## free-standing (001) slab of monoclinic (P21/c) Hf0.5Zr0.5O2 with 6 cation layers, alternately stacked Hf and Zr planes, 2 Cl replacing one O at a coverage of 1 substitution(s) per 27 Å² cell on each face
r²SCAN+rVV10 results
remark: not checked against measurements
surface stress along the cell's 5.11 Å edge (positive if tensile): -0.08 N/m
surface stress perpendicular to the cell's 5.11 Å edge (positive if tensile): -3.88 N/m
magnitude of the shear surface stress along the cell's 5.11 Å edge: 1.59 N/m